Simulation summary

A free-standing 0.8 nm thick (100) film of CuAl2 (space group I4/mcm) (8 atomic layers, both faces Al-terminated and cut 1.09 Å above the next Al layer, with 3.5 H atoms/nm² adsorbed in an ordered layer on the top face, 300 K, current along [001]) was studied in RPBE on rescaled r2SCAN geometries (remark: not checked against measurements), where its ballistic electrical conductance per unit transverse length equals 7.89 G₀/nm, its ballistic conductance normalised to cross-sectional area equals 0.750 ×10¹⁵ S/m², its Sharvin conductance per unit area relative to the bulk value equals 0.664, its ratio of electrical conductivity to that of the bulk for a common constant relaxation time equals 0.530 and its ballistic conductance relative to the clean film along the same crystal direction equals 0.897.
Within PBEsol on rescaled r2SCAN geometries, a self-supporting film (orientation (100), thickness 1.22 nm) of PtAl (space group No. 198) (ordered adsorption of 4.2 F atoms per nm² on the upper surface of a film 10 atomic layers thick, both surfaces ending in Al/Pt and cut 0.92 Å above the next Al/Pt layer, current flow at 300 K along the in-plane <100> direction that conducts less) (remark: not checked against measurements) is found to have a ballistic electrical conductance per unit transverse length of 4.21 G₀/nm, a ballistic conductance normalised to cross-sectional area of 0.268 ×10¹⁵ S/m², a Sharvin conductance per unit area relative to the bulk value of 1.29, a ratio of electrical conductivity to that of the bulk for a common constant relaxation time of 1.05 and a ballistic conductance relative to the clean film along the same crystal direction of 0.824.
A self-supporting film (orientation (100), thickness 0.85 nm) of Mo2N (space group No. 141) (4-atomic-layer film with current flowing along [010] at 300 K) was studied in PBEsol on rescaled r2SCAN geometries (remark: not checked against measurements), where its ballistic electrical conductance per unit transverse length equals 6.24 G₀/nm, its ballistic conductance normalised to cross-sectional area equals 0.572 ×10¹⁵ S/m², its Sharvin conductance per unit area relative to the bulk value equals 0.599 and its ratio of electrical conductivity to that of the bulk for a common constant relaxation time equals 0.550.
Within RPBE on rescaled r2SCAN geometries, a self-supporting film (orientation (10-10), thickness 0.79 nm) of NbSi2 (space group No. 180) (11-layer slab, Si-terminated on both sides, outermost Si–Si interlayer spacing 0.66 Å before relaxation, transport along [1-210] at 300 K) (remark: not checked against measurements) is found to have a ballistic electrical conductance per unit transverse length of 2.51 G₀/nm, a ballistic conductance normalised to cross-sectional area of 0.246 ×10¹⁵ S/m², a Sharvin conductance per unit area relative to the bulk value of 0.695 and a ratio of electrical conductivity to that of the bulk for a common constant relaxation time of 0.484.
Within PBEsol, a self-supporting film (orientation (111), thickness 3 nm) of Ni (space group No. 225) (15-atomic-layer film with current flowing along [1-21] at 300 K) (remark: not checked against measurements) is found to have a ballistic electrical conductance per unit transverse length of 59.8 G₀/nm, a ballistic conductance normalised to cross-sectional area of 1.54 ×10¹⁵ S/m², a Sharvin conductance per unit area relative to the bulk value of 0.815, a ratio of electrical conductivity to that of the bulk for a common constant relaxation time of 0.811 and a majority-spin fraction of the ballistic conductance of 31 %.
A self-supporting film (orientation (100), thickness 1.75 nm) of CoSi (space group No. 198) (ordered adsorption of 5.2 O atoms per nm² on the upper surface of a film 32 atomic layers thick, both surfaces ending in Co/Si and cut 0.87 Å above the next Co/Si layer, current flow at 300 K along the in-plane <100> direction that conducts better) was studied in RPBE on rescaled r2SCAN geometries (remark: not checked against measurements), where its ballistic conductance per unit width for a Fermi level shift of -0.2 eV equals 4.84 G₀/nm, its ballistic conductance per unit width for a Fermi level shift of -0.1 eV equals 4.14 G₀/nm, its ballistic conductance per unit width for a Fermi level shift of +0.1 eV equals 4.03 G₀/nm and its ballistic conductance per unit width for a Fermi level shift of +0.2 eV equals 4.12 G₀/nm.
Within PBEsol on rescaled r2SCAN geometries, a self-supporting film (orientation (100), thickness 0.92 nm) of Mo3Si (space group No. 223) (7 atomic planes, Mo/Si termination top and bottom, 300 K, I ∥ less conductive in-plane <100> axis) (remark: not checked against measurements) is found to have a ballistic electrical conductance per unit transverse length of 8.51 G₀/nm, a ballistic conductance normalised to cross-sectional area of 0.723 ×10¹⁵ S/m², a Sharvin conductance per unit area relative to the bulk value of 0.892 and a ratio of electrical conductivity to that of the bulk for a common constant relaxation time of 0.578.
A self-supporting film (orientation (111), thickness 2.92 nm) of TaN (space group No. 225) (23 atomic layers thick, Ta-terminated top and bottom, current in the [10-1] direction at 300 K) was studied in PBEsol on rescaled r2SCAN geometries (remark: not checked against measurements), where its ballistic electrical conductance per unit transverse length equals 35.6 G₀/nm, its ballistic conductance normalised to cross-sectional area equals 0.949 ×10¹⁵ S/m², its Sharvin conductance per unit area relative to the bulk value equals 0.569 and its ratio of electrical conductivity to that of the bulk for a common constant relaxation time equals 0.387.
Within PBEsol + non-self-consistent spin-orbit coupling on rescaled r2SCAN geometries, a self-supporting film (orientation (111), thickness 1.19 nm) of Au (space group No. 225) (slab of 5 atomic layers, ordered H adlayer (6.8 atoms/nm²) on the top surface, 300 K, transport along [1-21]) (remark: not checked against measurements) is found to have a ballistic electrical conductance per unit transverse length of 10.4 G₀/nm, a ballistic conductance normalised to cross-sectional area of 0.681 ×10¹⁵ S/m², a Sharvin conductance per unit area relative to the bulk value of 0.770, a ratio of electrical conductivity to that of the bulk for a common constant relaxation time of 0.595 and a ballistic conductance relative to the clean film along the same crystal direction of 0.775.
A self-supporting film (orientation (112), thickness 0.23 nm) of Al3Hf (space group No. 139) (D0₂₂ structure, 1 atomic layer, 300 K, current along [11-1]) was studied in PBEsol + non-self-consistent spin-orbit coupling on rescaled r2SCAN geometries (remark: not checked against measurements; the relaxation wasn't fully converged; functionals differ widely on its moments; run without spin, though it may be magnetic), where its ballistic electrical conductance per unit transverse length equals 3.32 G₀/nm, its ballistic conductance normalised to cross-sectional area equals 1.10 ×10¹⁵ S/m², its Sharvin conductance per unit area relative to the bulk value equals 2.29 and its ratio of electrical conductivity to that of the bulk for a common constant relaxation time equals 1.73.
A free-standing 0.21 nm thick (110) film of AuAl2 (space group Fm-3m) (1 atomic layer, 300 K, current along [001]) was studied in r2SCAN (remark: not checked against measurements), where its ballistic electrical conductance per unit transverse length equals 3.64 G₀/nm, its ballistic conductance normalised to cross-sectional area equals 1.33 ×10¹⁵ S/m², its Sharvin conductance per unit area relative to the bulk value equals 1.81 and its ratio of electrical conductivity to that of the bulk for a common constant relaxation time equals 1.30.
A free-standing 0.85 nm thick (01-12) film of Pt2Al3 (space group P-3m1) (12 atomic layers, 300 K, current along [2-1-10]) was studied in RPBE on rescaled r2SCAN geometries (remark: not checked against measurements), where its ballistic conductance per unit width for a Fermi level shift of -0.2 eV equals 5.27 G₀/nm, its ballistic conductance per unit width for a Fermi level shift of -0.1 eV equals 5.56 G₀/nm, its ballistic conductance per unit width for a Fermi level shift of +0.1 eV equals 5.36 G₀/nm and its ballistic conductance per unit width for a Fermi level shift of +0.2 eV equals 4.31 G₀/nm.